formula & symmetry & case & functional & remark & result \\
\hline
TaC & Fm$\bar{3}$m & Pd solute, rich limits from the elemental reference phases or the onset of spontaneous vacancy formation, neglecting secondary compound phases & DFT (r2SCAN) & this method missed its lab check & equilibrium E$_a$ for C-vacancy-assisted diffusion from the ground-state site, Ta-rich 3.21 eV; equilibrium E$_a$ for C-vacancy-assisted diffusion from the ground-state site, C-rich 4.68 eV \\
TiC & Fm$\bar{3}$m & Pd solute, rich limits from the elemental reference phases or the onset of spontaneous vacancy formation, neglecting secondary compound phases & RPBE on r2SCAN geometries & the same calculation in r2SCAN missed its lab check & equilibrium E$_a$ for C-vacancy-assisted diffusion from the ground-state site, Ti-rich 2.48 eV; equilibrium E$_a$ for C-vacancy-assisted diffusion from the ground-state site, C-rich 3.98 eV \\
ZrC & Fm-3m & dissolved Cd, rich limits set by the pure elements or spontaneous vacancies, ignoring other compounds & DFT (r2SCAN) & this method missed its lab check & equilibrium E$_a$ for C-vacancy-assisted diffusion from the ground-state site, Zr-rich 3.27 eV; equilibrium E$_a$ for C-vacancy-assisted diffusion from the ground-state site, C-rich 4.73 eV \\